a shorted capacitor of polar (Pca21) ZrO2 (111) between Ru(0001) electrodes, 10 cation planes thick, hcp Ru strained to fit the film, abrupt single-domain model, polarization counted from cubic fluorite, planes counted from the interface that the polarization points away from by r2SCAN+rVV10 (remark: not checked against measurements) → out-of-plane polar displacement of cations relative to anions in cation layer 1 0.16 Å, out-of-plane polar displacement of cations relative to anions in cation layer 2 0.19 Å, out-of-plane polar displacement of cations relative to anions in cation layer 3 0.18 Å, out-of-plane polar displacement of cations relative to anions in cation layer 4 0.18 Å, out-of-plane polar displacement of cations relative to anions in cation layer 5 0.18 Å, out-of-plane polar displacement of cations relative to anions in cation layer 6 0.18 Å
parallel-plate capacitor of wurtzite-type Al₀.₆₇Sc₀.₃₃N(0001) with both Pt(111) plates grounded, 8 cation planes thick, ordered alloy with zigzag chains of the rarer cation, fcc Pt strained to fit the film, abrupt single-domain model, with Ru in place of the metal of the electrode's first plane at its top interface, polarized toward the top interface, planes counted from the interface that the polarization points away from by r2SCAN+rVV10 (remark: not checked against measurements) → out-of-plane polar displacement of cations relative to anions in cation layer 1 0.43 Å, out-of-plane polar displacement of cations relative to anions in cation layer 2 0.51 Å, out-of-plane polar displacement of cations relative to anions in cation layer 3 0.51 Å, out-of-plane polar displacement of cations relative to anions in cation layer 4 0.50 Å, out-of-plane polar displacement of cations relative to anions in cation layer 5 0.50 Å, out-of-plane polar displacement of cations relative to anions in cation layer 6 0.50 Å
short-circuited Ir/o-Hf₀.₅Zr₀.₅O₂/Ir heterostructure (polar Pca2_1 phase, all layers (111)-oriented), 6 cation planes thick, ordered alloy, fcc Ir strained to fit the film, abrupt single-domain model, polarization counted from cubic fluorite, with 1/2 O added and 1/2 H added for each outermost cation at its top interface, polarized toward the top interface, planes counted from the interface that the polarization points away from by r2SCAN+rVV10 (remark: not checked against measurements) → out-of-plane polar displacement of cations relative to anions in cation layer 1 0.17 Å, out-of-plane polar displacement of cations relative to anions in cation layer 2 0.21 Å, out-of-plane polar displacement of cations relative to anions in cation layer 3 0.21 Å, out-of-plane polar displacement of cations relative to anions in cation layer 4 0.21 Å, out-of-plane polar displacement of cations relative to anions in cation layer 5 0.21 Å, out-of-plane polar displacement of cations relative to anions in cation layer 6 0.25 Å